vdW-DF2 run on Ru(10-10) with adsorbed CO and no other surface species or termination layer, associative (non-dissociative) adsorption at 1.09 nm⁻² (remark: the same calculation in r2SCAN+rVV10 missed its lab check) finished: adsorption energy (negative if bound) = -1.69 eV